DFT results

Formula & Symmetry & Method & Result \\
\hline
MnFe$_3$SiN$_5$ & #9 & r2SCAN meta-GGA & maximum on-site magnetic moment 3.60 μB; saturation magnetisation μ_0M_s 0.00 T \\
rock-salt LaS & Fm-3m & GGA-PBE & magnetic moment per atom 0.00 μB/atom \\
Ti$_5$ReMn$_2$ & #139 & r2SCAN meta-GGA & calculated energy band gap 0.00 eV \\
TlBi$_2$Cl$_7$ & #2 & HSEsol & formation energy -1.06 eV atom⁻¹ \\